When NiAs-type MgTe (-1% uniaxial strain parallel to [1-100]) is calculated with MACE-MPA-0+D3(BJ) (machine-learned potential), the E_strain is 0.521 meV/atom and the uniaxial normal stress (compression negative) is -0.660 GPa. We ran GGA-PBEsol on monoclinic Cd2Hg4S3Se3 [Cm] (-0.8% equibiaxial strain in (100)) and found that its E_strain is 0.510 meV/atom and its average in-plane stress (σ_xx + σ_yy)/2 (tensile > 0) is -0.346 GPa. When trigonal KAg3CdC6N6 [P312] (+0.5% equibiaxial strain in (0001)) is calculated with MACE-MPA-0 (machine-learned potential) (remark: doubtful: it relaxed to a cell whose proportions differ from the given one's by over 8%), the E_strain is 0.051 meV/atom and the average in-plane stress (σ_xx + σ_yy)/2 (tensile > 0) is 0.075 GPa. We ran MACE-MPA-0 (machine-learned potential) on cubic Zr3TiO8 [P-43m] (ε_biax = +2.4% in the (001) plane, all other strains zero) and found that its E_strain is 18.91 meV/atom and its average in-plane stress (σ_xx + σ_yy)/2 (tensile > 0) is 10.53 GPa. When monoclinic In8AlGaP6Sb4 [C2] (+4.5% [100]/[010] shear strain) is calculated with PET-OMAD-S+D3(BJ) (machine-learned potential), the E_strain is 5.443 meV/atom and the shear stress is 1.409 GPa. When monoclinic In5P2Bi2Sb [C2] (-0.75% equibiaxial strain in (001)) is calculated with r²SCAN, the E_strain is 0.943 meV/atom and the average in-plane stress (σ_xx + σ_yy)/2 (tensile > 0) is -0.640 GPa. When NiAl4 [I4/m] (+1.2% biaxial strain in the (001) plane) is calculated with PET-OMat-S (machine-learned potential), the E_strain is 1.688 meV/atom and the average in-plane stress (σ_xx + σ_yy)/2 (tensile > 0) is 1.592 GPa. When trigonal W4Se5Te3 [P3m1] (+2% equibiaxial strain in (0001)) is calculated with r²SCAN+D3(BJ), the E_strain is 10.51 meV/atom and the average in-plane stress (σ_xx + σ_yy)/2 (tensile > 0) is 3.744 GPa. We ran PET-OMAD-S (machine-learned potential) on monoclinic Pb5HgSe6 [C2/m] (-1.5% equibiaxial strain in (001)) and found that its E_strain is 1.972 meV/atom and its average in-plane stress (σ_xx + σ_yy)/2 (tensile > 0) is -0.796 GPa. We ran PET-OMAD-S (machine-learned potential) on monoclinic Rb2AgTlF6 [C2/m] (-1% uniaxial strain parallel to [100]) and found that its E_strain is 0.152 meV/atom and its uniaxial normal stress (compression negative) is -0.275 GPa. We ran LDA on Ge4Si7C [P3m1] (-0.75% biaxial strain in the (0001) plane) and found that its E_strain is 1.398 meV/atom and its average in-plane stress (σ_xx + σ_yy)/2 (tensile > 0) is -1.583 GPa. We ran PET-OMAD-S (machine-learned potential) on trigonal Ga2Al4N3As3 [P3m1] (uniaxial strain ∥ [1-100]: +1.6%, transverse dimensions constant) and found that its E_strain is 1.664 meV/atom and its uniaxial normal stress (compression negative) is 2.026 GPa.